DFT results

Q: What does DFT (r2SCAN) give for Co substituting for Si at the coincidence interface between O-terminated α-quartz SiO<sub>2</sub>(0001) and B20 CoSi(001) (most stable site, antisite density one per 1.54 nm², cells matched 8:7 at the surfaces, in-plane twist 0°, SiO<sub>2</sub> strains 2.9% and 1.8%) (remark: an idealized interface, with no sites tried inside the SiO2; the partner has distorted; the host has moments that may be an artifact; the interface was relaxed in a higher electronic state)?
A: The shortest Co-O interatomic distance around the antisite is 2.09 Å, the shortest Co-Si interatomic distance around the antisite is 2.38 Å, the d<sub>min</sub>(Co-Co) from the antisite atom is 2.42 Å, the Bader charge on the Co antisite atom is 0.36 e, the Hirshfeld magnetic moment of the Co antisite is 1.94 Bohr magnetons and the V<sub>Voronoi</sub> of the Co antisite atom is 14.2 Å^3.

Q: What does hybrid DFT (HSE06) give for Ti on Hf's site next to interstitial H in monoclinic HfO2 [P21/c] (charge 0, spin 1/2, about C1 symmetry, nucleus: Ti with 7 O at 2.08 to 2.20 Å and 1 H at 2.20 Å, part of the defect and with the most spin) (remark: transition-metal guests' couplings missed their lab check; much of the isotropic part may be the PAW potential's error; the orbital term is left out, and may be large)?
A: The ⁴⁷Ti Fermi contact term a<sub>iso</sub> is 44.8 MHz.

Task: estimate the PBEsol ΔSCF on r2SCAN+rVV10 geometries result for a surface Rh atom (bonded to 9 Rh, and to C of the adsorbate; level with the adsorbate-free surface's top heavy atom; one of 3 alike) beside reacted AlMe2(OiPr) (split into C4H10AlO (on Rh) and CH3 (on Rh)) on bare Rh(111) slab (surface coverage 1.01 nm⁻²) (remark: its lab check passed, but had no case like this; other products may be lower).
Answer: Rh 3d5/2 binding energy (referenced to the Fermi level, calibrated to one measured line) 306.97 eV and rhodium 3d5/2 core-electron binding energy shift (ΔCEBE) from the same level in the substrate -0.25 eV

Task: estimate the LDA on r2SCAN+rVV10 geometries result for a free-standing Hf<sub>0.5</sub>Zr<sub>0.5</sub>O<sub>2</sub> slab (parent phase: tetragonal P42/nmc, orientation: (112), cation layers: 8) (indexed on a 3.6 × 3.6 × 5.2 Å cell, Hf and Zr in alternate planes, with 1 × (3 O replaced by 2 N) on each face per 37 Å² cell) (remark: not checked against measurements).
Answer: ΔE<sub>bulk</sub> of the parent phase relative to the m-phase (P21/c) 84.7 meV per cation

Q: What does a collision-limit estimate on r2SCAN-D4//PBE0-D3(BJ) give for the gas-phase reaction TeH(OEt) → TeH + OEt (remark: not checked against measurements; spin-orbit coupling is treated only roughly)?
A: The upper-limit estimate of log10(k<sub>∞</sub> / s⁻¹) at T = 200 °C is -2.2, the upper-limit estimate of log10(k<sub>∞</sub> / s⁻¹) at T = 300 °C is 1.3 and the upper-limit estimate of log10(k<sub>∞</sub> / s⁻¹) at T = 400 °C is 3.7.

Q: What does r2SCAN+rVV10 give for zinc blende Al0.83Sc0.17N with In on 16.7% of the cation sites (stress-free, one quasi-random Al32Sc8In8N48 cell)?
A: The average effective coordination number of Al is 4.0, the average length of bonds to Al is 1.910 Å, the average effective coordination number of Sc is 4.0, the average length of bonds to Sc is 2.068 Å, the average effective coordination number of In is 4.0 and the average length of bonds to In is 2.129 Å.

Q: What does ωB97X-D3(BJ) give for gaseous Rh(hfac)(CO)⁻ (doublet, anion of: carbonyl(hexafluoroacetylacetonato)rhodium)?
A: The Hirshfeld charge on Rh is 0.00 e, the Hirshfeld charge on the hexafluoroacetylacetonato ligand is -0.67 e, the carbonyl ligand Hirshfeld charge q(CO) is -0.33 e, the unpaired spin population on rhodium from Hirshfeld analysis is 0.92, the Hirshfeld spin population on the hexafluoroacetylacetonato ligand is 0.06 and the Hirshfeld spin population of the CO ligand is 0.03.

Task: estimate the r2SCAN-D4/SMD//B3LYP-D4 result for the solution-phase reaction HF + Si(OH)<sub>3</sub>(CH<sub>2</sub>Cl) → CH<sub>3</sub>Cl + SiF(OH)<sub>3</sub> (solvent: water) (undissociated solutes at 1 mol L⁻¹ in pure water, no explicit solvent molecules) (remark: checked against only a few measurements; the continuum hydrates HF too weakly).
Answer: ΔG<sub>rxn</sub> at 25 °C -151.9 kJ mol⁻¹

Q: What does r2SCAN-D4/SMD//B3LYP-D4 with 12 explicit outer waters give for the aqueous equilibrium [Al(C2O4)(H2O)4]⁺ ⇌ [Al(C2O4)(OH)(H2O)3] + H⁺ (ligand, in any protonation state: oxalate) (remark: the same calculation in ωB97M-V/SMD missed its lab check; the method's mean absolute error on like measurements is 2.6 log units)?
A: The pK_a at 25 °C is 6.9.

Task: estimate the r2SCAN+rVV10//rev-vdW-DF2 result for the reaction MoOCl4* → MoOCl3* + Cl* on Mo(110) (remark: this method puts whole depositions too far uphill).
Answer: ΔE<sub>rxn</sub> (species adsorbed separately) -1.11 eV

Q: What does r2SCAN+rVV10 give for one Ne atom on free-standing pristine monolayer 1H-WSe2 (remark: r2SCAN+rVV10 missed its lab check on the few such cases measured)?
A: The energy at the top of the permeation barrier, measured from the gas-phase level is 7.58 eV, the physical adsorption energy (negative = energetically favorable) is -0.053 eV, the E(in-pore minimum) − E(sheet) − E(free gas) is 7.29 eV, the penetration barrier relative to the physisorption minimum is 7.63 eV and the E(highest point of passage) − E(well inside the opening) is 0.283 eV.

Q: What does r2SCAN+rVV10 give for the band of the Si-Cl stretch of Cl bonded to Si (one mode per cell) at the reacting site before the step SiH2Cl* → SiH* + HCl(g) (at two bonded surface atoms (Si-SiH2Cl and Si-H)) on otherwise hydrogen-covered silicon (110) face (1.3 nm² per periodic cell)?
A: The wave number (harmonic) is 531 1/cm and the harmonic vibrational frequency upon H-to-D isotopic substitution is 521 1/cm.

Task: estimate the RPBE//rev-vdW-DF2 result for cyclo-C(CH<sub>2</sub>CH<sub>2</sub>)CH(O)CHCHCHCH adsorbed on Ru(10-15) (remark: the same calculation in rev-vdW-DF2 missed its lab check).
Answer: formation energy w.r.t. CH<sub>4</sub>(g) + H<sub>2</sub>O(g) + H<sub>2</sub>(g) 9.25 eV

Q: What does ωB97M-V/SMD//B3LYP-D4 with 12 explicit outer waters give for the reaction [Al(H<sub>2</sub>O)<sub>6</sub>]³⁺ + C<sub>6</sub>H<sub>4</sub>NO<sub>2</sub>⁻ ⇌ [Al(C<sub>6</sub>H<sub>4</sub>NO<sub>2</sub>)(H<sub>2</sub>O)<sub>4</sub>]²⁺ + 2 H<sub>2</sub>O in aqueous solution (ligand, in any protonation state: picolinate) (remark: this method missed its lab check; the method's mean absolute error on like measurements is 1.8 log units)?
A: The log₁₀ K<sub>bind</sub> (25 °C) is 6.6 and the Δ<sub>r</sub>G° at 25 °C is -37.8 kJ mol⁻¹.

Q: What does rev-vdW-DF2 give for the surface reaction Rh(CH₃CH(CH₂)CH₃)Cl₂(ads) + H(ads) → RhCl₂(ads) + CH₃CH(CH₃)CH₃(ads) on Al/Rh-terminated RhAl(110) (remark: this method puts whole depositions too far uphill)?
A: The ΔE<sub>rxn</sub> (species adsorbed separately) is -0.55 eV.

Task: estimate the r2SCAN+rVV10 result for a C atom (in C4H10N; bonded to 3 H and C, and to Ti of the surface) of reacted Ta(NtBu)(NEt2)3 (split into C12H29N3Ta (on Si and Ti) and C4H10N (on Si and Ti)) on bare C54-TiSi2(001) (coverage 0.64 per nm²) (remark: the thin slab distorts; the surface is metastable, as it has a lower form; other products may be lower).
Answer: min. C-H bond distance 1.09 Å, maximum C–H bond length 1.11 Å, C-C bond distance 1.54 Å, C–Ti bond length to the surface 2.75 Å and vertical position with respect to the top non-H surface atom prior to adsorption 2.5 Å

Q: What does r2SCAN-D4//ωB97X-D3(BJ) give for the gas-phase ion-pair formation e⁻ + CH2BrI → CHBrI⁺ + H⁻ + e⁻ (remark: not checked against measurements)?
A: The reaction threshold energy from thermochemistry at 0 K is 11.14 eV.

Q: What does ωB97M-V//r2SCAN+rVV10 give for bis(ethylcyclopentadienyl)ruthenium adsorbed on a full inhibitor layer of CF3COOH (bound by CF3COOH + NH2* → C2O2F3* + NH3; 3.4 per nm²) on a-Si<sub>3</sub>N<sub>4</sub> with 4.3 NH<sub>2</sub>/nm² and 4.3 NH/nm² (in-plane cell area 1.16 nm²) (remark: not checked against measurements; one patch of a glass that a learned potential made; the slab has a lower form)?
A: The molecular E<sub>ads</sub>, negative for exothermic adsorption is -0.83 eV.

Task: estimate the PBE0-D3(BJ) result for the gas-phase reaction HfCp2Cl2 → HfCp2Cl + Cl (remark: not checked against measurements).
Answer: Δ<sub>r</sub>H(298 K) 444.1 kJ mol⁻¹ and entropy change on reaction at a temperature of 298 K and a pressure of 1 bar 139 J/(mol K)

Task: estimate the LAK with a full core hole on r2SCAN geometries result for an O atom (of a hydroxyl; neighbours Ga at 2.05 Å (which has 5 O), In at 2.28 Å (5 O), In at 2.34 Å (6 O); H at 0.991 Å; 0.99 Å from the defect) at interstitial H (charge +1; as a hydroxyl; nearest metals Ga at 2.4 Å, Zn at 2.6 Å, In at 2.6 Å, Ga at 2.7 Å and Zn at 2.9 Å) in amorphous In-Ga-Zn oxide (In:Ga:Zn = 1:3:2) (1 eV broadening, energy scale calibrated to ZnO's measured peak) (remark: not checked against measurements; a learned potential made the glass).
Answer: peak absorption cross section at the oxygen K edge (1st peak out of 3) 1.19 Mb, O K-edge absorption cross section at the 2nd of 3 peaks 1.16 Mb and O K-edge XANES intensity at the top of peak 3 of 3 (as a cross section) 0.74 Mb

Q: What does LAK on r2SCAN geometries give for an O atom (neighbours Ga at 1.84 Å (which has 5 O), Zn at 2.01 Å (4 O), In at 2.13 Å (6 O), In at 2.30 Å (5 O); 3.32 Å from the defect) at an O vacancy holding one H (charge -1; as H on metal; the missing O was bonded to 2 In and 1 Ga; nearest metals Ga at 1.7 Å, In at 1.8 Å, In at 2.2 Å, Ga at 3.3 Å and Zn at 3.5 Å) in a-InGaZnO<sub>4</sub> (cooling rate 3 K/ps) (remark: such values missed their lab check; a learned potential made the glass; it may ionize in a larger cell; metals trap two of the electrons, and in HSE06 such forms are almost never as stable as charge +1)?
A: The ¹⁷O quadrupole coupling C_Q (eQV_zz/h) is -2.86 MHz and the quadrupolar asymmetry parameter η<sub>Q</sub> is 0.34.

Q: What does r2SCAN with semicore states give for a Zn atom (bonded to 4 O at 1.90 to 2.04 Å) (the lower in coupling of 2 such) in amorphous InGaZnO_x (In/Ga/Zn molar ratio 1/1/4) (non-defective cell, melt-quench realization 1) (remark: such values missed their lab check; a learned potential made the glass)?
A: The ⁶⁷Zn quadrupole coupling C_Q (eQV_zz/h) is -19.4 MHz.

Q: What does harmonic transition-state theory on RPBE//rev-vdW-DF2 give for the reaction TiF4* → TiF3* + F* on N/Ti-terminated TiN(100)?
A: The lg(k<sub>fwd</sub>/s⁻¹) at 200 °C is -6.3, the lg(k<sub>fwd</sub>/s⁻¹) at 300 °C is -2.8, the lg(k<sub>fwd</sub>/s⁻¹) at 400 °C is -0.4, the log10(k<sub>rev</sub>/s⁻¹) at 300 °C, per site at unit coverages is 4.9 and the log10 of the fraction of gas-phase collisions with the surface that lead to reaction at 300 °C is -6.8.

Task: estimate the RPBE//rev-vdW-DF2 result for Al(CH<sub>3</sub>)I* → AlI* + CH<sub>3</sub>* on Al-terminated Al<sub>3</sub>Ta(110) (remark: this method puts whole depositions too far uphill; the surface itself rearranges).
Answer: ΔE<sub>rxn</sub> (species adsorbed separately) 0.58 eV